When W5Mo in P4/mmm is calculated with HISS, the density of electronic states g(E) within roughly 0.4 eV on either side of the Fermi level is 0.295 states/eV per atom.
When an isolated sheet of V₃S₂ in I4/mmm, tetragonal (2 layers) is calculated with HSE06+D3(BJ), the theoretical band gap Eg is 0.0 eV.
When Mg₂WRh₃ in P4/mmm, tetragonal is calculated with r²SCAN+SOC, the density of electronic states g(E) within roughly 0.4 eV on either side of the Fermi level is 0.584 states/eV per atom.
We ran SevenNet-l3i5 (machine-learned potential) on In substituting for Ag in Ca₅Ag₂Cd in Fmmm, orthorhombic (1 in 8) and found that its ΔE_sub is -0.1 eV.
We ran N12 on a LaPd₇As₂(100) slab in I4/mmm, tetragonal (8.3 Å film) (remark: doubtful: it includes the strain energy of another functional's geometry) and found that its surface energy per unit area is 1.1 J/m^2.
We ran SG4 on Sn substituting for Ga (5-fold site) in Sr3Mg3Ga8 in C2/m (1 in 16) and found that its density of electronic states g(E) within roughly 0.4 eV on either side of the Fermi level is 0.338 states/eV per atom.
When CoPtNi2Si5 in P3m1 is calculated with GGA-PBEsol, the lowest optical-branch frequency at the BZ center (negative for an imaginary mode) is 72.52 cm-1.
We ran r²SCAN on Ag substituting for Cu in AuCu2Zn in Pmmm (1 in 16) and found that its a-axis length is 2.767 Å, its unit-cell parameter b is 3.629 Å, its lattice parameter c is 5.485 Å, its mean dopant–neighbour distance over the 12 closest atoms is 2.750 Å and its relative change in mean atomic volume is 1.508 %.